Calculated properties

compound; space group; system; method; remark; result
thallium(I) tetrafluoroborate; I41/amd; -; r2SCAN; -; enthalpy of formation -2.82 eV/atom
Ba3BiN; Pm-3m; (110) surface; r2SCAN+rVV10; -; ionization energy 1.63 eV
niobium-doped WS2 containing 10 mol% MoS2, with a dopant concentration of 10^20.55 cm⁻³, after growth in 10^−2 bar of hydrogen at 800 °C and anion share 0.85 followed by annealing at 500 °C; -; -; HSE06 defect energies with mass action; hydrogen from H2 or its compound with the anion, whichever gives it the lower chemical potential; "log₁₀ of the valence-band hole concentration in cm⁻³ 20.55; thermodynamic supersaturation 0.0652 eV"
BaCu4Se3; P4/mmm; -; r2SCAN; -; "theoretical density 6.71 g/cc; formation energy with respect to competing phases 67 meV per atom; crystal binding energy relative to isolated atoms 3.80 eV/atom"
LuPdTe; F-43m; (111) surface; r2SCAN+rVV10; -; specific surface energy 0.47 J/m2
RbI4; P21/c; spin-restricted; r2SCAN+rVV10; -; calculated bandgap 1.93 eV
TlInO2Cl2 (010); P2/c; -; HSE06, with the vacuum from r2SCAN+rVV10; -; "IP (HSE06) 8.54 eV; depth of the HSE06 conduction band edge below the vacuum level at the most stable surface 5.86 eV"
+2%-strained H3C–Si–Si–CH3 dimer configuration; -; -; PBE; -; "destabilization energy from strain and crowding 0.23 eV per dimer; ionization potential 3.67 eV"
SnGeS2; P2/m; -; rev-vdW-DF2; -; "theoretical density 4.60 g/cc; formation energy with respect to competing phases 32 meV per atom"
RaPtP; P-6m2; -; r2SCAN; -; enthalpy of formation -1.04 eV/atom
ScInS2; R-3m; -; r2SCAN; -; mean atomic volume 22.7 A^3/atom
CrMn3NiSb4; Pm; -; r2SCAN; -; enthalpy of formation -0.18 eV/atom
ThCl4; I41/a; gap: HSE06; the Bethe-Salpeter equation (on r2SCAN's bands, from HSE06's gap); -; first bright exciton energy (based on the HSE06 gap) 4.49 eV
BaBi2; Cmcm; -; r2SCAN+rVV10; -; mean atomic volume 36.7 A^3/atom
TaC gate electrode on 1.8-nm-thick HfO2 and 0.5-nm-thick SiO2 with a capping plane containing 2 Y and a contact plane containing 4 Hf; -; -; LDA; -; "V_GS(th) -0.229 V; log₁₀ of the gate current density J_g -0.562 A/cm²; effective metal work function 3.97 eV; W_sep 6.53 J/m2"
Nb9Ge7; P312; -; a learned potential, on a structure that the potential relaxed and DFT didn't; -; "volume of the MLFF-optimized structure without DFT optimization 17.06 A^3/atom; ΔE_f with both energy and relaxation from an ML potential instead of DFT -0.435 eV/atom; energy relative to competing phases from a machine-learning potential, on a geometry optimized with the potential but not with DFT 92 meV per atom"
ThIrP; I41md; (112) surface; RPBE; -; RPBE ΔE_ads(*C) 2.67 eV
C5H3O4; P21/c; -; r2SCAN+rVV10; no self-trapped carrier was found; stabilisation energy of the self-trapped hole relative to the delocalised hole 0.00 eV
Mg5Cu3Sb5; P3m1; (0001) surface, another cut; r2SCAN; -; specific surface energy 0.63 J/m2
YThH4 (100); P4/mmm; -; r2SCAN+rVV10; -; specific surface energy 1.50 J/m2
GdBeB; P-6m2; -; r2SCAN; -; "theoretical density 6.75 g/cc; formation energy with respect to competing phases 162 meV per atom; crystal binding energy relative to isolated atoms 4.86 eV/atom; DOS at the Fermi level 0.40 per eV per atom"
Na2MgF4; I4/mmm; -; r2SCAN; -; "shear modulus μ 35 GPa; modulus of elasticity in tension 89 GPa"
ordered In0.5Al0.5F3; R-3; -; r2SCAN; -; calculated min. direct gap 6.31 eV
calcium tin oxide; Pnma; -; PET-MAD corrected by r2SCAN, by classical dynamics; -; "Arrhenius activation energy of oxygen diffusivity with 2% of oxygen sites unoccupied from MD simulations using a DFT-corrected machine-learning potential 0.73 eV; log₁₀ D*(O) (value or upper bound, 1200 K, 2% O vacancies, MD with a DFT-corrected MLIP) -7.00 cm²/s; base-10 logarithm of the partial ionic conductivity of oxygen at 1200 K with 2% of O sites unoccupied (value or upper bound) -1.43 log₁₀ of S/cm"